Calculated properties

compound  symmetry  case  method  remark  200 K lattice thermal conductivity [W/(m K)]  400 K lattice thermal conductivity [W/(m K)]  600 K lattice thermal conductivity [W/(m K)]
3C-SiC  F-43m  interstitial N, charge +1, 2 unpaired electrons, no free-carrier scattering, 1e20 defects/cm³  PBEsol (partly with r2SCAN force constants) + T-matrix and Boltzmann transport  the same calculation in r2SCAN missed its lab check on dopants that give free carriers; the defect's scattering is probably a little low; leaves out scattering by the defect's spin or reorientation; may not be converged in the phonon mesh; from a small supercell, whose images affect the defect strongly  308  169  120